Within MACE-MPA-0 (machine-learned potential), Sc2PbZrO6 (No. 31) ([100] axis strained uniaxially by +4.5%) is found to have a volume of 13.2 Å³ per atom.